{"formula": "amorphous Si81Mg19 oxide", "xc": "DFT (r2SCAN)", "remark": "a learned potential made the glass", "static dielectric constant": 4.809}
{"formula": "Se0.57As0.26In0.17 glass", "xc": "r2SCAN+rVV10", "remark": "a learned potential made the glass", "mean Born charge (As) [e]": 1.59, "mean Born charge (In) [e]": 3.18, "mean Born charge (Se) [e]": -1.68}
{"formula": "aluminum silicon oxynitride glass (Si/(Al+Si) = 0.35, N/(N+O) = 0.37)", "xc": "r2SCAN+rVV10", "remark": "a learned potential made the glass; this method failed its lab check; its conductivities tend to be low", "Allen-Feldman thermal conductivity (100 K) [W/(m K)]": 0.529, "Allen-Feldman thermal conductivity (150 K) [W/(m K)]": 0.836, "Allen-Feldman thermal conductivity (200 K) [W/(m K)]": 1.07, "Allen-Feldman thermal conductivity (250 K) [W/(m K)]": 1.24, "Allen-Feldman thermal conductivity (400 K) [W/(m K)]": 1.53, "Allen-Feldman thermal conductivity (500 K) [W/(m K)]": 1.63}
{"formula": "Hf0.68Si0.21La0.11O1.94 glass", "xc": "r2SCAN+rVV10", "remark": "a learned potential made the glass; this method failed its lab check; its conductivities tend to be low", "Allen-Feldman thermal conductivity at 300 K [W/(m K)]": 0.723, "thermal diffusivity at 300 K [mm²/s]": 0.311}
{"formula": "Se0.53Ge0.22As0.14Te0.11 glass", "xc": "r2SCAN+rVV10", "remark": "a learned potential made the glass", "density [g/cm³]": 4.424, "Young's modulus [GPa]": 16.571, "mean coordination": 2.580, "mean bond length [Å]": 2.435, "formation energy [eV/atom]": -0.119}
{"formula": "melt-quenched amorphous 46ZnO·29GeO2·25SnO2", "xc": "r2SCAN+rVV10", "remark": "a learned potential made the glass; this method failed its lab check; its conductivities tend to be low", "Allen-Feldman thermal conductivity (600 K) [W/(m K)]": 0.846}
{"formula": "Te0.51As0.23Ge0.14Se0.12 glass", "xc": "hybrid DFT (HSE06)", "remark": "a learned potential made the glass", "computed gap without tail states [eV]": 1.413}
{"formula": "silicon strontium oxynitride glass (Sr/(Si+Sr) = 0.05, N/(N+O) = 0.93)", "xc": "r2SCAN+rVV10", "remark": "a learned potential made the glass", "density [g/cm³]": 3.096, "Young's modulus [GPa]": 232.386, "mean coordination of the cations": 4.143, "mean bond length [Å]": 1.816, "formation energy [eV/atom]": -1.217}